DFT results

1. wurtzite GaN, v_Ga–Si_Ga center, charge 0, spin 1, about C1 symmetry, nucleus: Ga with 4 N at 1.93 to 1.95 Å, 3.89 Å from the atom with the most spin, mean of 2 alike: r²SCAN on HSE06 geometries (remark: the ground state is unsure; the isotropic part lacks core polarization; in a test radical the isotropic part was over 25% off the all-electron value) isotropic ⁶⁹Ga hyperfine coupling a -51.1 MHz, axial ⁶⁹Ga hyperfine coupling b (A∥ = a + 2b) 0.53 MHz